## Ag2In2SeS3 (C2, no. 5), elements: S and Se
r2SCAN+rVV10 results
energy of the cheapest swap of S and Se: 0.00 eV